Computed values

[r²SCAN molecular dynamics] BN (boron nitride) [F-43m, #216], recoil event initiated on the boron sublattice, bonded to 4 N, 184-atom cell at 0 K, kicked about 3° off [-1-1-1], 68° from pointing at a bonded neighbour, on a line that passes 0.2 Å from the N atom 4.7 Å ahead: highest kinetic energy reached by any atom except the primary knock-on atom after a recoil of 11.9 eV = 1.6 eV, highest kinetic energy reached by any atom except the primary knock-on atom after a recoil of 14.3 eV = 1.7 eV, highest kinetic energy reached by any atom except the primary knock-on atom after a recoil of 17.2 eV = 5.8 eV, highest kinetic energy reached by any atom except the primary knock-on atom after a recoil of 18.8 eV = 3.4 eV, highest kinetic energy reached by any atom except the primary knock-on atom after a recoil of 20.6 eV = 3.5 eV, highest kinetic energy reached by any atom except the primary knock-on atom after a recoil of 22.6 eV = 4.3 eV